Ti2Cr in Cmcm, -1.5% biaxial strain in the (001) plane by HSE06 → near-Fermi-level density of states (DOS, window half-width ≈ 0.2 eV) 0.819 states/eV per atom, total energy per atom referenced to zero strain 5.739 meV per atom, mean in-plane normal stress in the tension-positive convention -4.253 GPa